Simulation summary

* CsNdHf2O6 in P4/mmm: r2SCAN meta-GGA formation energy -3.4 eV atom⁻¹
* Ba2YInTe5 in Cmc2_1: r²SCAN+rVV10 formation energy -1.6 eV atom⁻¹
* ZrIr5AuAl3 in P4/mmm: r2SCAN meta-GGA formation energy -0.9 eV atom⁻¹
* SnSb2Te4 in R-3m: vdW-DF3-opt2 formation energy -0.2 eV atom⁻¹ [lab value: formation enthalpy = -140.4 kJ/mol (298 K, EMF)]